Calculated properties

Q: What does ωB97M-V/SMD//B3LYP-D4 give for aqueous H₂O₂ oxidation of Si–H in Si(SiH₃)(OH)₂-H with HCl present, a cluster model of Si (extra explicit H2O: 3, etchant: 1 M and preassociated, oxidation: multistep) (remark: this method missed its lab check)?
A: The Gibbs free energy of the reactant complex relative to the separated reactants at 25 °C is 12.1 kJ mol⁻¹, the G_rel of the 1st TS (Si–O formation with 2-fold H transfer, 25 °C, separated reactants as reference) is 60.4 kJ mol⁻¹, the G_rel of the intermediate (adduct, 25 °C, separated reactants as reference) is 42.8 kJ mol⁻¹, the relative free energy of the second TS (reference: separated reactants), H–O bond forming as the Si–H and O–O bonds break, with 2 H transfers, 25 °C is 107.6 kJ mol⁻¹ and the product-complex free energy at 25 °C, referenced to the free reactants is -447.7 kJ mol⁻¹.

Q: What does r2SCAN+rVV10 give for the band of the Si-O stretch of O bonded to Hf and Si (mixed with the symmetric Hf-O stretch of O bonded to Hf and Si; the higher in wavenumber of 2 such; one mode per cell) at the reacting site after the step Hf-O-H* + SiH3(NiPr2) → Hf-O-SiH3* + HNiPr2 (earlier: HfCl4 binds at O-H and loses Cl as HCl, then H2O replaces the grafted group's Cl with OH, releasing HCl (three times)) on alpha-cristobalite SiO₂ (101) surface carrying 4.9 × 10¹⁴ single silanols/cm² (cell area 1.6 nm²) (remark: not checked against measurements; the product may have lower forms)?
A: The infrared intensity per cell for polarization perpendicular to the surface is 4.7 km/mol.